Calculations on Ba4CaSe5 (R-3m) with optB88-vdW yield a conduction-band effective mass of 0.38 m0.
With TASK, we obtain for monoclinic RbCsI2Se6 (Pm, No. 6) a conduction-band effective mass of 0.42 m0.
Calculations on half-Heusler TiPdGe with PBEsol yield a conduction-band effective mass of 1.12 m0.
Calculations on rhombohedral B7P3As2Sb2 (R3m, No. 160) with r2SCAN yield a conduction-band effective mass of 0.32 m0.
Calculations on tetragonal Cu2InGaS4 (I-42m, No. 121) with PBEsol+D3(BJ) yield a conduction-band effective mass of 0.07 m0.
Calculations on hexagonal GaBNAs (P-6m2, No. 187) with r²SCAN+D3(BJ) yield a conduction-band effective mass of 0.10 m0.
Calculations on CsAgSe (P63/mmc) with r2SCAN yield a conduction-band effective mass of 0.11 m0.
Calculations on trigonal NaTlCu2Te2 (P-3m1, No. 164) with LDA (remark: doubtful) yield a conduction-band effective mass of 0.07 m0.